Simulation summary

According to r2SCAN, a C dangling bond (backed by three C, a C on a Si site of the top layer) near the interface of SiO2 on the polar faces of 4H-SiC (model 4) (0.9 Å into the 4H-SiC from interface 1, the Si face, (0001), of 4H-SiC against SiO2, total charge 0, reaction: C• + H2S → C-SH + H) (remark: one path at one site in one model; the released atom ends up bonded, not free; not checked against measurements) has an energy barrier from the initial state to the transition state of 1.03 eV, a reverse activation energy of 2.30 eV and a reaction energy of -1.27 eV.

At the HSE06 level, a vacant O site near the interface of the HfO₂/SiO₂ stack on the (110) face of Si (0.3 Å into the amorphous SiO2 from interface 1, the upper (110) face of Si against SiO2, total charge 0, reaction: Si-Si + H2 → Si-H + H-Si) (remark: one path at one site in one model; not checked against measurements) shows an energy barrier from the initial state to the transition state of 1.12 eV, a reverse activation energy of 2.36 eV and a reaction energy of -1.24 eV.